DFT results

the study of a defect (r2SCAN+rVV10, against HSE06's band edges) gives Li in an interstitial position in Mg1 Te3 Zn2 in Cc, monoclinic a ΔE<sub>f</sub> of the defect at midgap under optimal growth conditions for its formation of 0.69 eV and an interstitial formation energy at mid-gap (elemental reference) of -0.55 eV.

r2SCAN+rVV10 gives Ac1 C2 in I4/mmm, tetragonal a magnetic moment of 0.00 μ_B/atom.